Computed values

In2GaAlSe4 in C2 | DFT-PBEsol (remark: without LO-TO splitting) | highest phonon wavenumber at q = 0 (without LO–TO splitting): 359 cm-1
ZrWFe2 in P4/mmm | r2SCAN+SOC | D(E) averaged from about 0.2 eV below to about 0.2 eV above EF: 0.820 states/eV per atom | max. atomic spin moment ms: 1.791 μ_B | largest single-atom μ_orb (magnitude): 0.052 μ_B
LaAuGa2 in R-3m, -1.5% biaxial strain in the (0001) plane | DFT-r2SCAN | lowest optical phonon frequency at Γ (imaginary shown as negative): 73.93 cm-1
Sr2Pt2Sn in Immm | DFT-r2SCAN | lattice parameter along the a axis: 4.516 Å | lattice parameter b: 5.855 Å | cell parameter along the c axis: 9.494 Å | volumetric mass density: 9.049 g/cm^3 | average nearest-neighbour interatomic distance: 2.941 Å